Calculated properties

- CaLaRh2N2 in P-4m2, (001) surface, ending in half a plane of Ca over RhN: r²SCAN surface energy 1.2 J/m²
- SixTi1−xC (x = 0.923) in F-43m, substitutionally disordered alloy: r²SCAN mixing energy 36.7 meV/atom, interaction parameter 1.033 eV per shared site, density 3.28 g/cm³, volume above Vegard's law 0.1 %
- V0.5Ti0.5O2 in Pmma, random alloy: r²SCAN+U (remark: The cell didn't keep the structure that is given, since the atoms of one kind of site moved 0.16 Å together, so its values are those of a distorted form) mean sizes of spin moments in atomic spheres (V) 0.80 μB
- BaPd(SO4)2 in C2/m, Cl on the O site, on the 4i (0.36, 0, 0.03) site: DD-RSH-CAM transition level above valence band (+1/-1) 4.36 eV, transition level below conduction band (+1/-1) 2.34 eV